Calculated properties

## ordered In0.5Ga0.5Sb (I-42d)
HSE06+D3 results
formation enthalpy: -0.15 eV per atom

## Ni1 O8 Rh3 (Pmmm)
r²SCAN results
formation enthalpy: -0.90 eV per atom

## Ca1 Ge3 Rh1 (Pm-3n)
PBEsol results
formation enthalpy: -0.62 eV per atom

## TiNb12Se25 (R3m)
r²SCAN+rVV10 results
formation enthalpy: -1.03 eV per atom

## C2 Na1 Zr6 (R-3m)
r²SCAN results
formation enthalpy: -0.43 eV per atom

## CdZn2O3 (Cmc21)
r²SCAN results
formation enthalpy: -1.48 eV per atom

## MgTi5Al4 (P4/m)
r²SCAN results
formation enthalpy: -0.31 eV per atom

## Re23OsAl24Si24 (Amm2)
r²SCAN results
formation enthalpy: -0.52 eV per atom